compound; symmetry; functional; result
Na2AgBr3; Immm; DFT-PBEsol; elastic Debye temperature 184.4 K
ordered Mg0.25Cd0.5Zn0.25S0.25Te0.75; Amm2; PET-OMat-S (machine-learned potential); lowest optical phonon at the zone centre (negative if imaginary) 26.40 cm⁻¹
VCoGe; F-43m; PET-OMat-S (machine-learned potential); "shear modulus (Hill average) 74.57 GPa; Young's modulus (Hill average) 194.2 GPa; elastic constant C11 260.4 GPa; elastic constant C12 115.6 GPa; elastic constant C44 76.07 GPa; Poisson's ratio (Hill average) 0.302"
WNbGe2Si2; Cm; BEEF-vdW; density of states within about 0.2 eV of the Fermi level 0.274 states/eV per atom
BaSrH3I; C2/m; DFT (r2SCAN); formation energy -1.1 eV/atom
ordered Rb0.5Cs0.5ScSe2; P-6m2; DFT (r2SCAN); formation energy -1.9 eV/atom
ordered Sn0.25Si0.25Ge0.5; R3m; GFN1-xTB (tight binding); volume 25 Å³/atom
LaAgSi; I41md; PET-OMAD-S (machine-learned potential); formation energy -0.6 eV/atom